crystal & space group & case & method & remark & result \\
\hline
Rh$_5$In$_4$Al & P2/m, No. 10 & (001) face & DFT-r2SCAN & on the first side of (001), nearest to Rh & r2SCAN H$_2$(g) dissociative chemisorption barrier 0.1 eV \\
Chevrel-phase MgMo$_3$Se$_4$ & P-1, No. 2 & (100) face & DFT-r2SCAN & on (100), next to Mg and Se & r2SCAN H$_2$(g) dissociative chemisorption barrier 1.96 eV; r²SCAN barrier height ΔE‡ for dissociating adsorbed H$_2$ 2.26 eV; r²SCAN transition state energy for dissociative chemisorption of H$_2$ 1.96 eV; r2SCAN final-state (FS) energy of H$_2$ split into neighbouring adsorbates 1.91 eV \\
ScTaGe$_4$ & Amm2, No. 38 & (100) face & DFT-r2SCAN & on (100), with the saddle 0.20 eV below the gas & r2SCAN H$_2$(g) dissociative chemisorption barrier 0 eV \\
Zr$_3$Ge$_2$AsSeS$_2$ & P4/nmm, No. 129 & (001) face & DFT-r2SCAN & on (001), next to Se and Zr & r2SCAN H$_2$(g) dissociative chemisorption barrier 1.92 eV; r2SCAN final-state (FS) energy of H$_2$ split into neighbouring adsorbates 1.66 eV; r²SCAN transition state energy for dissociative chemisorption of H$_2$ 1.92 eV \\
NbPt$_3$ & I4/mmm, No. 139 & (112) face & DFT-r2SCAN & on (112), next to Nb and Pt & r2SCAN H$_2$(g) dissociative chemisorption barrier 0.02 eV; r²SCAN barrier height ΔE‡ for dissociating adsorbed H$_2$ 0.35 eV; r²SCAN transition state energy for dissociative chemisorption of H$_2$ 0.02 eV; r2SCAN final-state (FS) energy of H$_2$ split into neighbouring adsorbates -0.73 eV \\
Ti$_9$Fe$_4$Ir$_3$Bi$_2$ & P4mm, No. 99 & (001) face & DFT-r2SCAN & on the Bi side of (001), next to Fe & r2SCAN H$_2$(g) dissociative chemisorption barrier 0.5 eV; r²SCAN transition state energy for dissociative chemisorption of H$_2$ 0.50 eV \\
BaV$_4$O$_{10}$ & C2/m, No. 12 & (001) face & DFT-r2SCAN & on (001), next to O and V & r2SCAN H$_2$(g) dissociative chemisorption barrier 1.58 eV; r²SCAN transition state energy for dissociative chemisorption of H$_2$ 1.58 eV; r2SCAN final-state (FS) energy of H$_2$ split into neighbouring adsorbates 1.49 eV \\
LiIrAl$_2$ & Fm-3m, No. 225 & (111) face & DFT-r2SCAN & on (111), next to Al and Ir & r2SCAN H$_2$(g) dissociative chemisorption barrier 0.47 eV; r²SCAN barrier height ΔE‡ for dissociating adsorbed H$_2$ 0.55 eV; r²SCAN transition state energy for dissociative chemisorption of H$_2$ 0.47 eV \\